Calculated properties

DFT-LDA run on GeSi5 [P3m1, no. 156] finished: minimum optical phonon frequency ω_min at the Γ point (imaginary modes negative) = 82.42 cm^-1
SevenNet-l3i5 (machine-learned potential) run on Ba2ZrHfO6 [Fm-3m], on the lattice of Ba2ZrTiO6 finished: minimum optical phonon frequency ω_min at the Γ point (imaginary modes negative) = -53.50 cm^-1
r2SCAN meta-GGA run on ordered Ge0.375Si0.625 [Amm2, no. 38], -0.8% uniaxial strain along [010] finished: minimum optical phonon frequency ω_min at the Γ point (imaginary modes negative) = 81.55 cm^-1
DFT (PBEsol) run on lanthanum yttrium lutetium oxide (La2YLuO6) [P3m1, no. 156] finished: minimum optical phonon frequency ω_min at the Γ point (imaginary modes negative) = 63.93 cm^-1, orientationally averaged electronic relative permittivity εr,∞ = 4.630, directionally averaged long-wavelength refractive index = 2.152, ne − no = -0.035
DFT-LDA run on Zn2AsBr [P3m1, no. 156] finished: minimum optical phonon frequency ω_min at the Γ point (imaginary modes negative) = 37.91 cm^-1
MACE-MPA-0 (machine-learned potential) run on scandium aluminum oxide (ScAlO3) [R32, no. 155] finished: minimum optical phonon frequency ω_min at the Γ point (imaginary modes negative) = 199.5 cm^-1
DFT (PBE) run on Mo-Al compound MoAl2 [P4/mmm, no. 123], +1.5% biaxial strain in the (001) plane finished: minimum optical phonon frequency ω_min at the Γ point (imaginary modes negative) = 154.9 cm^-1
PET-OMat-S (machine-learned potential) run on molybdenum iridium silicide (MoIrSi) [F-43m, no. 216] finished: minimum optical phonon frequency ω_min at the Γ point (imaginary modes negative) = 235.9 cm^-1
DFT (PBEsol) run on HfCrFe2 [P4/mmm] finished: minimum optical phonon frequency ω_min at the Γ point (imaginary modes negative) = 102.8 cm^-1
DFT (PBEsol) run on ordered Hf0.5Zr0.5O2 [P-4m2, no. 115], +4.5% biaxial strain in the (001) plane, other dimensions held finished: minimum optical phonon frequency ω_min at the Γ point (imaginary modes negative) = -93.74 cm^-1, orientationally averaged electronic relative permittivity εr,∞ = 5.422
PBE+D3(BJ) run on ordered Hf0.5Zr0.5S2 [P2/m, no. 10] finished: minimum optical phonon frequency ω_min at the Γ point (imaginary modes negative) = 64.61 cm^-1
EAM (force field) run on W-Re compound W3Re [Immm, no. 71], +3% uniaxial strain along [001] finished: minimum optical phonon frequency ω_min at the Γ point (imaginary modes negative) = 105.6 cm^-1
DFT (PBEsol) run on cubic perovskite PbSnO3 [Pm-3m, no. 221] finished: minimum optical phonon frequency ω_min at the Γ point (imaginary modes negative) = -114.4 cm^-1
PET-OMat-S (machine-learned potential) run on Pt-Ag-Cu-In compound PtAgCuIn [Pmmm, no. 47] finished: minimum optical phonon frequency ω_min at the Γ point (imaginary modes negative) = 69.34 cm^-1
GFN1-xTB (tight binding) run on ordered W0.5Mo0.5Se2 [P-6m2, no. 187], -1.5% biaxial strain in the (0001) plane finished: minimum optical phonon frequency ω_min at the Γ point (imaginary modes negative) = 22.23 cm^-1
rigid-ion Morse (force field) run on manganese titanium tin oxide (Mn2TiSnO6) [R3, no. 146] finished: minimum optical phonon frequency ω_min at the Γ point (imaginary modes negative) = 126.6 cm^-1
r2SCAN meta-GGA run on wurtzite InP [P6_3mc, no. 186], +2% uniaxial strain along [0001], other dimensions held finished: minimum optical phonon frequency ω_min at the Γ point (imaginary modes negative) = 56.28 cm^-1
PET-OMat-S (machine-learned potential) run on Cs2YAsSe [P-6m2, no. 187], +2.4% uniaxial strain along [11-20] (remark: doubtful: it relaxed to a cell whose proportions differ from the given one's by over 8%) finished: minimum optical phonon frequency ω_min at the Γ point (imaginary modes negative) = -55.07 cm^-1
SevenNet-l3i5+D3(BJ) (machine-learned potential) run on potassium lithium tantalum oxide (KLiTa2O6) [R3, no. 146] finished: minimum optical phonon frequency ω_min at the Γ point (imaginary modes negative) = 57.47 cm^-1
PET-OMat-S (machine-learned potential) run on sodium mercury arsenide (Na4HgAs2) [R-3m, no. 166] finished: minimum optical phonon frequency ω_min at the Γ point (imaginary modes negative) = 35.84 cm^-1
DFT (PBEsol) run on lithium-intercalated graphite (LiC6), +3% biaxial strain in the (0001) plane finished: minimum optical phonon frequency ω_min at the Γ point (imaginary modes negative) = 231.5 cm^-1
MACE-MPA-0 (machine-learned potential) run on PbGeSi2N4O2 [P1] finished: minimum optical phonon frequency ω_min at the Γ point (imaginary modes negative) = 100.2 cm^-1
DFT (PBEsol) run on ordered CsCl0.5I0.5 [R-3m, no. 166] finished: minimum optical phonon frequency ω_min at the Γ point (imaginary modes negative) = 47.32 cm^-1
PET-MAD-S 1.6 (machine-learned potential) run on cubic ZrO2 finished: minimum optical phonon frequency ω_min at the Γ point (imaginary modes negative) = 245.5 cm^-1